Formula & System & Method & Density of electronic states g(E) within roughly 0.2 eV on either side of the Fermi level [states/eV per atom] \\
\hline
NiTi & (010) film, t ≈ 10 Å, outermost Ni atoms replaced with Co & PBEsol & 1.086 \\